Simulation summary

At the r²SCAN level, 3R-AgInO2 shows a root-mean-square displacement of silver along the c axis at 298 K of 0.075 Å, a √⟨u_⊥c²⟩ of Ag at 298 K of 0.137 Å, a root-mean-square displacement of indium along the c axis at 298 K of 0.087 Å, a √⟨u_⊥c²⟩ of In at 298 K of 0.069 Å, a root-mean-square displacement of oxygen along the c axis at 298 K of 0.079 Å and a √⟨u_⊥c²⟩ of O at 298 K of 0.085 Å.
At the r2SCAN+rVV10 level, TlHgCl3 (Pnma) shows a Tl rms displacement from equilibrium along a, ⟨u_a²⟩^(1/2), at 298 K of 0.195 Å, an RMS atomic displacement (Tl, b axis, 298 K) of 0.173 Å, a root-mean-square displacement of thallium along the c axis at 298 K of 0.164 Å, a Hg rms displacement from equilibrium along a, ⟨u_a²⟩^(1/2), at 298 K of 0.178 Å, an RMS atomic displacement (Hg, b axis, 298 K) of 0.163 Å and a root-mean-square displacement of mercury along the c axis at 298 K of 0.148 Å.
At the r²SCAN level, SrPd2P2 (I4/mmm) shows a root-mean-square displacement of strontium along the c axis at 298 K of 0.080 Å, a √⟨u_⊥c²⟩ of Sr at 298 K of 0.083 Å, a root-mean-square displacement of palladium along the c axis at 298 K of 0.095 Å, a √⟨u_⊥c²⟩ of Pd at 298 K of 0.115 Å, a root-mean-square displacement of phosphorus along the c axis at 298 K of 0.079 Å and a √⟨u_⊥c²⟩ of P at 298 K of 0.083 Å.
At the r2SCAN+rVV10 level, Ba4TiSb4 (P42/nmc) shows a root-mean-square displacement of barium along the c axis at 298 K of 0.124 Å, a √⟨u_⊥c²⟩ of Ba at 298 K of 0.123 Å, a root-mean-square displacement of titanium along the c axis at 298 K of 0.098 Å, a √⟨u_⊥c²⟩ of Ti at 298 K of 0.099 Å, a root-mean-square displacement of antimony along the c axis at 298 K of 0.122 Å and a √⟨u_⊥c²⟩ of Sb at 298 K of 0.117 Å.
According to r²SCAN, samsonite (Ag4MnSb2S6) has a Sb rms displacement from equilibrium along a, ⟨u_a²⟩^(1/2), at 298 K of 0.114 Å, an RMS atomic displacement (Sb, b axis, 298 K) of 0.108 Å, a root-mean-square displacement of antimony along the c axis at 298 K of 0.111 Å, a S rms displacement from equilibrium along a, ⟨u_a²⟩^(1/2), at 298 K of 0.115 Å, an RMS atomic displacement (S, b axis, 298 K) of 0.110 Å and a root-mean-square displacement of sulfur along the c axis at 298 K of 0.120 Å.
At the r2SCAN+rVV10 level, Ca(ClO2)2 (Ccce) shows a Ca rms displacement from equilibrium along a, ⟨u_a²⟩^(1/2), at 298 K of 0.087 Å, an RMS atomic displacement (Ca, b axis, 298 K) of 0.116 Å, a root-mean-square displacement of calcium along the c axis at 298 K of 0.090 Å, a Cl rms displacement from equilibrium along a, ⟨u_a²⟩^(1/2), at 298 K of 0.098 Å, an RMS atomic displacement (Cl, b axis, 298 K) of 0.104 Å and a root-mean-square displacement of chlorine along the c axis at 298 K of 0.108 Å.
According to r²SCAN, SrCaSn2O6 (Pmc21) has a Sr rms displacement from equilibrium along a, ⟨u_a²⟩^(1/2), at 298 K of 0.076 Å, an RMS atomic displacement (Sr, b axis, 298 K) of 0.076 Å, a root-mean-square displacement of strontium along the c axis at 298 K of 0.078 Å, a Ca rms displacement from equilibrium along a, ⟨u_a²⟩^(1/2), at 298 K of 0.092 Å, an RMS atomic displacement (Ca, b axis, 298 K) of 0.085 Å and a root-mean-square displacement of calcium along the c axis at 298 K of 0.083 Å.
At the r²SCAN level, Sr2SnO2S2 (C2/m) shows an O rms displacement from equilibrium along a, ⟨u_a²⟩^(1/2), at 298 K of 0.078 Å, an RMS atomic displacement (O, b axis, 298 K) of 0.095 Å, a root-mean-square displacement of oxygen along the c axis at 298 K of 0.100 Å, a S rms displacement from equilibrium along a, ⟨u_a²⟩^(1/2), at 298 K of 0.109 Å, an RMS atomic displacement (S, b axis, 298 K) of 0.097 Å and a root-mean-square displacement of sulfur along the c axis at 298 K of 0.090 Å.
At the r²SCAN level, YNiPb (Pnma) shows a Pb rms displacement from equilibrium along a, ⟨u_a²⟩^(1/2), at 298 K of 0.095 Å, an RMS atomic displacement (Pb, b axis, 298 K) of 0.081 Å and a root-mean-square displacement of lead along the c axis at 298 K of 0.086 Å.
At the r²SCAN level, Ca2ScNbO6 (P21/c) shows a Ca rms displacement from equilibrium along a, ⟨u_a²⟩^(1/2), at 298 K of 0.083 Å, an RMS atomic displacement (Ca, b axis, 298 K) of 0.080 Å, a root-mean-square displacement of calcium along the c axis at 298 K of 0.088 Å, a Sc rms displacement from equilibrium along a, ⟨u_a²⟩^(1/2), at 298 K of 0.064 Å, an RMS atomic displacement (Sc, b axis, 298 K) of 0.062 Å and a root-mean-square displacement of scandium along the c axis at 298 K of 0.065 Å.
At the r²SCAN level, K2Na4Be2O5 (P42/mnm) shows a root-mean-square displacement of potassium along the c axis at 298 K of 0.150 Å, a √⟨u_⊥c²⟩ of K at 298 K of 0.109 Å, a root-mean-square displacement of sodium along the c axis at 298 K of 0.106 Å, a √⟨u_⊥c²⟩ of Na at 298 K of 0.112 Å, a root-mean-square displacement of beryllium along the c axis at 298 K of 0.092 Å and a √⟨u_⊥c²⟩ of Be at 298 K of 0.088 Å.
According to r²SCAN, CuGaAlO4 (P4122) has a root-mean-square displacement of oxygen along the c axis at 298 K of 0.072 Å and a √⟨u_⊥c²⟩ of O at 298 K of 0.067 Å.